DFT results

Zn2SnO4 (P4122) doped with 1.5×10^21 cm^-3 H on O sites (3.12% substitution), neutral dopants in a periodic supercell, site with 3 Zn and 1 Sn neighbours, lattice fixed at the undoped host's r2SCAN values, site symmetry 1, without spin-orbit coupling by HSE06 on r2SCAN geometries (remark: this method missed its lab check) => calculated bandgap shift upon doping, measured between the host-like band edges 0.145 eV
2H-MoS2 (space group P63/mmc) with Nb replacing 3.12% of the Mo atoms (5.8×10²⁰ cm⁻³), layered crystal in bulk form, neutral dopant superlattice, r2SCAN+rVV10 cell parameters of the undoped host, SOC excluded by LAK on r2SCAN+rVV10 geometries (remark: the same calculation in HSE06 missed its lab check) => calculated bandgap shift upon doping, measured between the host-like band edges -0.037 eV
Bi-doped β-Ga2O3 (C2/m, 1.67% of Ga sites substituted, 6.3×10²⁰ cm⁻³), ordered array of neutral impurities, 6 nearest-neighbor O, pure host's r2SCAN lattice, spin-orbit coupling neglected by LAK on r2SCAN geometries (remark: not checked against measurements; other states lie between the host-like edges) => calculated bandgap shift upon doping, measured between the host-like band edges 0.174 eV
heavily doped GaSb (F-43m) with 1.56% substitution of Sb by C ([C] = 2.7×10²⁰ cm⁻³), ordered neutral dopants, r2SCAN+rVV10 lattice parameters of the pristine host, spin-orbit coupling neglected by TASK on r2SCAN geometries (remark: the same calculation in HSE06 missed its lab check) => calculated bandgap shift upon doping, measured between the host-like band edges -0.119 eV